C3Si2 (R3m), -1% biaxial strain parallel to (11-20) | PBEsol | strain energy Es: 3.547 meV/atom | avg. in-plane stress (+ = tension): -5.723 GPa
FeCo2Ni (C2/m), +1.5% [010] uniaxial strain | EAM (force field) | strain energy Es: 1.027 meV/atom | stress along the uniaxial loading direction (positive for tension): 1.897 GPa